{"compound": "baddeleyite-type hafnium oxide", "system": "Rh_{Hf} defect, total magnetic moment 1 μB for q = -2 and 0 μB for q = -3, metastable configuration at q = -2", "method": "HISS", "remark": "such values missed their lab check", "vertical emission energy for recombination of a conduction band electron with the defect in charge state -2 [eV]": 0.58, "vertical defect-to-conduction-band transition energy, initial charge -3 [eV]": 2.57}